Computed values

pyrrole adsorbed on Co(0001), with a full layer of H in fcc hollows, coverage 1.19 × 10¹⁴ cm⁻², molecular state by vdW-DF2 (remark: not checked against measurements) → ΔE_ads (negative means binding) -0.42 eV
β-Ga2O3 (C2/m), interstitial Ga, charge +1 by DFT (r2SCAN) → QTAIM charge of a single Ga atom 0.0 Å away from the defect centre 1.41 e, 4-atom average of the O net atomic charge (Bader) at 2.0 Å from the defect center -1.30 e, QTAIM charge of a single Ga atom 2.3 Å away from the defect centre 1.29 e, QTAIM charge of a single Ga atom 2.7 Å away from the defect centre 1.88 e, 2-atom average of the Ga net atomic charge (Bader) at 2.9 Å from the defect center 1.90 e, QTAIM charge of a single O atom 3.1 Å away from the defect centre -1.29 e
α-PbO₂-structured TiO₂ with 1 Mg_Ti and 1 W_Ti substitutions in 8 formula units, most stable configuration found, fully relaxed cell, C2 symmetry by r2SCAN+rVV10 (remark: not checked against measurements; the α-PbO2-type cell's phonons weren't tested) → ⟨Mg–X⟩ bond length 2.058 angstrom, CN_eff(Mg) 5.8, ⟨Ti–X⟩ bond length 1.937 angstrom, CN_eff(Ti) 5.4, ⟨W–X⟩ bond length 1.901 angstrom, CN_eff(W) 5.7
aqueous cleavage of the Si-O bond of Si(OSi(OH)3)2F-OSi(OH)3 (a cluster model of SiO2) by acid hydrolysis with H3O⁺, 3 added explicit waters, c(etchant) = 1 mol/L, along the associative path by ωB97M-V/C-PCM//B3LYP-D4 (remark: this method missed its lab check; probably too high, as the hydronium must stay beside the bond) → Gibbs free energy barrier at 25 °C (largest rise from the reactants or any preceding minimum) 92.1 kJ/mol, lg(k/s⁻¹) per bond from Eyring theory at 25 °C and c(etchant) = 1 mol/L -3.3